Computed values

Crystal & Case & Functional & Remark & Stable charge with the Fermi level at the VBM of Al0.25Ga0.75N [e] & Stable charge with the Fermi level at the CBM of Al0.25Ga0.75N [e] \\
\hline
H interstitial at Si$_{3}$N$_{4}$/polar Al$_{0.25}$Ga$_{0.75}$N interfaces & 2.0 Å into the Al0.25Ga0.75N from interface 2, the N face, (000-1), of Al0.25Ga0.75N against Si3N4, bonded to 1 N at charge +1, bonded to 3 Al at charge -1 & HSE06 hybrid DFT & one site in one model; shallow levels aren't counted & 1 & -1 \\